DFT results

Q: What does GGA-PBEsol give for TiNi2Al in Fm-3m?
A: The calculated density is 6.454 g/cm3, the mean nearest-neighbour (NN) spacing is 2.523 Å, the length of lattice vector a is 5.827 Å and the average Ni-site bond length (8 nearest neighbors) is 2.523 Å.
When it is measured, the density is 6.38 g/cm³ (DO3) and a = 5.87 Å (Cu2AlMn type (L21)).

Q: What does SevenNet-l3i5 (machine-learned potential) give for LiLa2CuO2S2 in P-4m2 (remark: without LO-TO splitting)?
A: The highest optical phonon frequency at Γ is 471 1/cm.

Task: estimate the GGA-PBEsol result for Sc4NiAu2Ga in R-3m (remark: without LO-TO splitting).
Answer: highest optical phonon frequency at Γ 235 1/cm

Q: What does PET-MAD-S 1.6+D3(BJ) (machine-learned potential) give for BaLuLiS2Te in Cmcm?
A: The atomic volume is 26.4 Å³/atom.

Task: estimate the r²SCAN result for Ni3Cu2Ga in Cmmm (under uniaxial strain of +2% in the [001] direction).
Answer: atomic volume 11.2 Å³/atom

Q: What does HSE give for MgPb2I6 in C2/m?
A: The theoretical minimum direct band gap is 3.486 eV.

Q: What does r2SCAN+D3(BJ) give for ZrSnSSe3 in Cm?
A: The DOS near EF (about ±0.2 eV) is 0.144 states/eV per atom.

Task: estimate the r²SCAN result for IrN in F-43m (remark: doubtful: two programs disagree under PBEsol).
Answer: RI at 589 nm 2.587, optical constant k at λ = 589 nm 4.538, RI at 193 nm 1.031 and optical constant k at λ = 193 nm 1.246

Q: What does PET-OMat-S (machine-learned potential) give for YSc2Ga2N5 in I4/mmm (remark: without LO-TO splitting)?
A: The highest optical phonon frequency at Γ is 670 1/cm.

Task: estimate the TASK result for SeS2 in P-3m1.
Answer: theoretical minimum direct band gap 1.356 eV

Task: estimate the M05-2X result for C7H5Br2NO2 in P-1 (uniaxial strain ∥ [010]: +2%, transverse dimensions constant).
Answer: theoretical bandgap 6.42 eV

Task: estimate the r²SCAN result for Ti2CuAl in P21/m.
Answer: shortest Cu–X distance (X in the first shell) 2.505 Å and distance from copper to the furthest atom in its first coordination sphere 3.026 Å